Simulation summary

Q: What does PBEsol give for CsKSe in P4_2/mmc, tetragonal (on the lattice of CsRbSe)?
A: The computed band gap is 1.49 eV.

Q: What does HISS+SOC give for Ti2WMoS2Se6 in Pmm2, orthorhombic?
A: The computed band gap is 0.00 eV.